compound & space group & case & theory & remark & heat of formation [eV per atom] & experiment \\
\hline
Ga2SeS & - & sheet & r2SCAN & - & -0.7 & - \\
Sr2PbHfO6 & P4/mmm & - & PBEsol & - & -2.6 & - \\
InAlNSb & P-4m2 & - & PBEsol+D3 & doubtful: it includes the strain energy of another functional's geometry & -0.1 & - \\
Pd6Ge2Si & P-6 & - & SCAN & - & -0.7 & - \\
NbMn2Al & Fm-3m & - & AM05 & - & -0.3 & - \\
Na4V3MnO8 & P-1 & - & PBE+U & - & -2.3 & - \\
Mg2Ni & I4/mcm & - & LAK & doubtful: it includes the strain energy of another functional's geometry & -0.1 & Mg2Ni (P6222): formation enthalpy = -51.9 kJ/mol \\
BaZrS3 & P6_3/mmc & - & PBEsol & - & -1.8 & - \\
Ag2HgSi & F-43m & - & PBEsol & - & 0.3 & - \\
PbSi3Ge4 & Amm2 & - & PBE & - & 0.2 & - \\
NbReS2Se2 & P3m1 & - & vdW-DF-C09 & doubtful: it includes the strain energy of another functional's geometry & -0.7 & - \\
Ag3Cu2NiIn2 & Amm2 & - & PBEsol & - & 0.0 & - \\
Ti3Ta3Al2C4 & P3m1 & - & r2SCAN & - & -0.8 & - \\
SnZnO2 & P4mm & - & r2SCAN+rVV10 & - & -1.3 & - \\
PbMgSe2 & R-3m & - & r2SCAN & doubtful: it includes the strain energy of another functional's geometry & -1.0 & - \\
Sn2Zn3SeTe4 & Cm & - & PBEsol & - & -0.2 & - \\